| compound | case | theory | remark | transition-state energy (relative to the separated reactants) [eV] | reverse barrier [eV] |
|---|---|---|---|---|---|
| (101)-oriented α-cristobalite SiO2 with 4.9 single surface silanol groups per square nanometer | etch step (*O)2SiF2 + HCOOH(g) → (*O)SiF2(OCHO) + *OH (HCOOH breaking the Si-O back bond; once the site has reacted with 1 HF), simulation cell of 1.63 nm² | HSE06-D3(BJ)//r2SCAN+rVV10 | r2SCAN+rVV10 missed its lab check on barriers; a higher saddle may lie on the way | 0.24 | 0.12 |